DFT results

crystal & symmetry & case & theory & remark & zero-phonon transition energy for electron capture by the q = 0 defect [eV] & lattice relaxation energy for electron capture by the 0 charge state [eV] & mean phonon energy ħω for electron capture at q = 0 [meV] & lower limit of the Huang-Rhys parameter for electron capture at q = 0 & classical energy barrier to non-radiative electron capture by the defect in charge state 0 [eV] & emission peak energy for radiative electron capture in charge state 0 [eV] \\
\hline
yttrium pentaphosphate (YP₅O₁₄) & C2/c & N_O, Wyckoff position 8f (0.24, 0.24, 0.64) & r²SCAN with HSE06 band edges & further charges may be stable & 5.32 & 1.17 & 100 & 11.8 & 3.65 & 4.14 \\